Crystal & Symmetry & System & Method & Work function Φ [eV] \\
\hline
La₃GeN & - & slab model of the (100) surface, about 10 Å thick (on the ordered crystal's own axes), with Ce for the outermost La & DFT-PBEsol & 2.22 \\
SrNi₂Ga₂ & - & slab model of the (101) surface, about 12 Å thick (on the ordered crystal's own axes) & DFT (r2SCAN) & 4.25 \\
VWGeSi₃ & #99 & (1 1 0) surface, 4.5 Å film & DFT (r2SCAN) & 4.45 \\
Mg₄HfAg₅ & #123 & (1 0 1) surface, 6.3 Å film & hybrid DFT (HSE06) & 3.72 \\
MgLa₂Al & #225 & (1 1 0) surface, 10.8 Å film & HSE12s & 3.11 \\
Ir2Si & Pnma & (001) surface, 3.8 Å film & r2SCAN+SOC & 4.85 \\
NpSi & #63 & (0 0 1) surface, 17.0 Å film & DFT-PBEsol & 4.22 \\
Cu3Al4 & R-3m & (11-20) surface, 4.2 Å film & hybrid DFT (HSE06) & 4.45 \\
MoRh₃Zn₂ & #123 & (1 0 1) surface, 5.4 Å film & DFT (r2SCAN) & 4.20 \\
Ca2N & - & (11-20) film, about 7 Å thick, with Ba for the outermost Ca & DFT (LDA) & 2.08 \\
AgSO₄ & #82 & (1 0 0) surface, 11.7 Å film & DFT-PBEsol & 7.19 \\
CaPdNiAl₅ & #44 & (0 1 0) surface, 10.9 Å film & DFT-PBEsol & 4.07 \\